{"compound": "In2Ga2AlAs3P2", "space_group": "Cm, no. 8", "method": "DFT (r2SCAN)", "remark": "doubtful: it includes the strain energy of another functional's geometry", "excess enthalpy over a mechanical mixture of Cm In2Ga2AlP5 and Cm In2Ga2AlAs5 [meV/atom]": 7.331}